Crystal  Space group  Method  Result
NaBC  P63/mmc, no. 194  r²SCAN  density ρ 2.68 g/cm^3; formation energy ΔEcp relative to the most competing phases 25 meV atom⁻¹; cohesive energy Ec 5.08 eV/atom
NaLi2FeF6  Fm-3m, no. 225  r2SCAN+U  density ρ 2.60 g/cm^3